{"compound": "bilayer of α-In2Se3 (fourfold side up) on α-In2Se3 (fourfold side down) midway between AbBcA BaCcB and AbBcA CbAaC stacking", "system": "+4% equibiaxial strain, bottom-up stacking notation, uppercase anions", "method": "DFT (LDA)", "remark": "not checked against measurements; rough, as the gap is nearly or fully closed", "energy difference relative to the AbBcA BaCcB stacking configuration [meV per unit cell]": 33.65, "van der Waals gap (distance between facing atomic planes) [Å]": 2.806}
{"compound": "bilayer of α-In2Se3-type In2S3 (fourfold side up) on α-In2Se3-type In2S3 (fourfold side down) midway between AbBcA BaCcB and AbBcA CbAaC stacking", "system": "sites labeled bottom to top, uppercase for anions and lowercase for cations", "method": "optB86b-vdW", "remark": "not checked against measurements; a layer's own planes slip at some shifts, so it may keep its form only by symmetry; sensitive to the choice of valence shells", "energy difference relative to the AbBcA BaCcB stacking configuration [meV per unit cell]": 22.44, "van der Waals gap (distance between facing atomic planes) [Å]": 3.042}
{"compound": "bilayer of α-In2Se3-type Ga2S3 (fourfold side up) on α-In2Se3-type Ga2S3 (fourfold side down) in AbBcA AcBbA stacking", "system": "sites labeled bottom to top, uppercase for anions and lowercase for cations", "method": "optB86b-vdW", "remark": "not checked against measurements; sensitive to the choice of valence shells", "energy difference relative to the AbBcA BaCcB stacking configuration [meV per unit cell]": 74.24, "van der Waals gap (distance between facing atomic planes) [Å]": 3.726}